Calculated properties

Q: What does SG4 give for Ba substituting for La in LaP5 [P21/m] (25% Ba) (remark: doubtful: this method may have relaxed the cell to another structure than the given one)?
A: The calculated HOMO-LUMO energy gap ΔEHL is 0.000 eV.

Q: What does PBEsol give for the Cs2AgCuBr6(100) surface [I4/mmm, no. 139] (d_slab = 14.8 Å)?
A: The calculated band gap is 0.34 eV.